{"compound": "CsLuF₄", "space_group": "Fmmm", "method": "r2SCAN meta-GGA", "mass density [g/cm³]": 6.01, "E_coh per atom [eV atom⁻¹]": 5.32}
{"compound": "CoMn2TaO6", "space_group": "P1", "method": "r2SCAN meta-GGA", "mass density [g/cm³]": 6.76, "energy relative to competing phases [meV per atom]": 67}
{"compound": "MnCu₂Zn", "space_group": "P4/mmm", "method": "r2SCAN meta-GGA", "mass density [g/cm³]": 7.97, "E_coh per atom [eV atom⁻¹]": 3.19, "total DOS at the Fermi energy [per eV per atom]": 0.25}
{"compound": "SrRe₂O₈", "space_group": "I4/m", "method": "optB86b-vdW", "mass density [g/cm³]": 4.34, "measured": "SrRe2O8 (phase not stated): density 4.95 g/cm³"}